First-principles data

tetragonal PbSnSeTe (I-4m2); LDA (VWN) (remark: doubtful: it includes the strain energy of another functional's geometry); mixing energy relative to Pb2SeTe and Sn2SeTe in the P4/mmm structure: 3.890 meV per atom
tetragonal PbSn3Se2Te2 (I4/mmm); MS2 (remark: doubtful: it includes the strain energy of another functional's geometry); mixing energy relative to Pb2SeTe and Sn2SeTe in the P4/mmm structure: -2.900 meV per atom